amorphous SiO2 with 4.1 Si-CH3 per nm², etch step (*O)3Si(CH3) + HF(g) + H2O(g) → (*O)3SiF + CH4(g) + H2O(g) (HF replacing CH3, with H2O as the proton's relay), at a site where one Si atom starts bonded to O at 1.62, O at 1.64, O at 1.67, C at 1.85 Å, 1.45 nm² cell / RPBE//r2SCAN+rVV10 (remark: not checked against measurements; one patch of a glass that a learned potential made; one site of one small amorphous model) / co-adsorption energy of both molecules before reaction (negative if bound) -0.42 eV